At the HSE06 hybrid DFT level, a H–Ti defect pair (H_i–Ti_Si) in β-silicon nitride in P6_3/m (net magnetization 1 μB (q = -2), 0 μB (q = -3), metastable geometry for q = -2) (remark: the pair isn't bound at some charges) shows a generalized coordinate change ΔQ, charge states -2/-3 of 2.21 amu^½ Å and a largest atomic displacement between the -2 and -3 charge states of 0.19 Å.